DFT results

[DFT-LDA] Cd4SbB3O10 (space group Cm, No. 8), -3% biaxial strain in the (010) plane, other dimensions held: hole mass (harmonic mean over directions) = 2.372 m_e
[SevenNet-0 (machine-learned potential)] Mn3AlAuO8 (space group Cm, No. 8) (remark: doubtful: it relaxed to a cell whose proportions differ from the given one's by over 8%): lowest optical phonon at the zone centre (negative if imaginary) = 85.69 cm⁻¹
[MACE-MPA-0+D3(BJ) (machine-learned potential)] HfZr2SnO8 (space group C222): formation energy = -3.14 eV/atom
[PET-OMat-S+D3(BJ) (machine-learned potential)] MoWS2Se2 (space group Pm, No. 6), -0.5% biaxial strain in the (001) plane: energy relative to the unstrained cell = 0.675 meV/atom, mean in-plane stress, positive in tension = -1.171 GPa